With DFT-r2SCAN, we obtain for ScGe3 (space group P63/mmc, #194) a theoretical band gap of 0.00 eV.
Calculations on Sc5Pd4Au (space group P4/mmm, #123) with DFT-PBEsol yield a theoretical band gap of 0.00 eV.
Calculations on Ir5Pt(100) (space group Cmmm, #65) (5.8 Å slab) with HSEsol yield a theoretical band gap of 0.00 eV.
Calculations on Al3AsSb2 (space group I-4m2, #119) with DFT-HSE06 yield a theoretical band gap of 1.60 eV.
Calculations on FrRb2TaTe4(001) (space group I-42m, #121) (9.2 Å slab) with HISS yield a theoretical band gap of 2.36 eV.
With DFT-r2SCAN, we obtain for Ti4Al5(110) (space group I4/mmm, #139) (12.2 Å slab) a theoretical band gap of 0.00 eV.
Calculations on Pb6S5Te (space group C2/m, #12) with DFT-r2SCAN yield a theoretical band gap of 0.71 eV.
With DFT-HSE06, we obtain for MnRuCoSn (space group F-43m, #216) a theoretical band gap of 0.00 eV.
With HSEsol, we obtain for Ti4AlC2O (space group Amm2, #38) a theoretical band gap of 0.00 eV.
With DFT-PBEsol, we obtain for MoGa2SbO8 (space group Cmmm, #65) (remark: not the ground state) a theoretical band gap of 0.00 eV.
With r2SCAN+D3(BJ), we obtain for HfSn2SiO8(010) (space group Immm, #71) (9.8 Å slab) a theoretical band gap of 1.56 eV.
Calculations on ZrPt5Zn4(110) (space group P4/mmm, #123) (8.2 Å slab) with DFT-HSE06 yield a theoretical band gap of 0.00 eV.
With DFT-r2SCAN, we obtain for ordered MnCoSi0.5Ge0.5(11-20) (space group P-6m2, #187) (7.9 Å slab) a theoretical band gap of 0.00 eV.
With DFT-HSE06, we obtain for Zr2Rh2Ag(100) (space group P4/mbm, #127) (11.2 Å slab) a theoretical band gap of 0.00 eV.
Calculations on a (001) slab of NiAu2 (≈13-Å-thick layer) with DFT-HSE06 yield a theoretical band gap of 0.00 eV.
With DFT (LDA), we obtain for ordered Sn0.2Ge0.8S0.4Te0.6(11-20) (space group R3m, #160) (8.1 Å slab) a theoretical band gap of 0.84 eV.
With vdW-DF-C09, we obtain for BaScAgS2Se(110) (space group Cmcm, #63) (11.5 Å slab) a theoretical band gap of 1.44 eV.
Calculations on HfZr4C4N(110) (space group I4/mmm, #139) (4.6 Å slab) with HSEsol yield a theoretical band gap of 0.00 eV.
Calculations on CoCu6Al(11-20) (space group R-3m, #166) (4.0 Å slab) with DFT-r2SCAN yield a theoretical band gap of 0.00 eV.
Calculations on TlFeBr4 (space group Pnna, #52) with DFT-HSE06 (remark: not the ground state) yield a theoretical band gap of 2.94 eV.
Calculations on PuCl3(0001) (space group P63/m, #176) (4.2 Å slab) with DFT-r2SCAN (remark: doubtful) yield a theoretical band gap of 0.00 eV.
With DFT-r2SCAN, we obtain for ordered CdS0.75Te0.25(11-20) (space group R3m, #160) (4.2 Å slab) a theoretical band gap of 2.47 eV.
Calculations on GaAl2P3(10-10) (space group P31m, #157) (17.3 Å slab) with DFT-HSE06 yield a theoretical band gap of 2.40 eV.
With DFT-PBEsol, we obtain for Fr3HBr2 (space group P-3m1, #164) a theoretical band gap of 2.49 eV.